DFT results

ZnBeSi2N4 in Pc | r²SCAN | density ρ 4.17 g cm⁻³ | energy relative to the most stable decomposition products 31 meV atom⁻¹ | cohesive energy per atom 5.37 eV per atom
La2Si7C5N4F2 in Cmc21 | r²SCAN | K_0 188 GPa
copper zinc gallium sulfide (CuZn2GaS4) in P2221 | r²SCAN | lattice thermal conductivity κ_a at 300 K from r2SCAN BTE calculations 15.00 W/m-K | lattice thermal conductivity along the b axis at 300 K (BTE, r2SCAN) 14.42 W/m-K | κ_L along c at 300 K (r2SCAN-BTE) 14.57 W/m-K | cutoff MFP giving half of the total lattice thermal conductivity at 300 K by the BTE with the r2SCAN meta-GGA 273.4 nm | κ_L (avg., isotopically pure, 300 K, r2SCAN-BTE) 14.90 W/m-K | four-phonon scattering fraction for heat-carrying modes at 300 K from the Boltzmann transport equation with r2SCAN 14.5 %
tantalum vanadium oxide (TaVO4) in I41md, temperature: 300 | r²SCAN+U (remark: without scattering by spins) | largest principal value of the r2SCAN+U BTE lattice thermal conductivity tensor at 300 K 11.52 W/m-K | average κ_L at 300 K without isotope scattering (r2SCAN+U, phonon BTE) 11.24 W/m-K | BTE-calculated LTC along the a axis at 300 K using r2SCAN+U 11.52 W/m-K | lattice contribution to the thermal conductivity along b at 300 K (Peierls–Boltzmann equation, r2SCAN with a Hubbard U correction) 11.52 W/m-K | phonon thermal conductivity in the c direction at 300 K from the BTE with r2SCAN+U force constants 10.66 W/m-K
platinum monoboride in P63/mmc | r²SCAN | magnetic moment per atom 0.00 μB/atom
LiLaMg2 in Cmcm, (010) surface, another cut | r²SCAN | specific surface energy 0.76 J m⁻²
vanadium(II) oxide in P63/mmc | r²SCAN+U | shear elastic modulus 107 GPa | Young's modulus 269 GPa
magnesium gold aluminum oxide (Mg2AuAlO4) in P2/m | r²SCAN | computed E_P at the smallest direct gap 0.00 eV